DFT results

According to r²SCAN, orthorhombic InW2N5 [Pnnm, orthorhombic] has a mean atomic volume of 15.2 Å³/atom.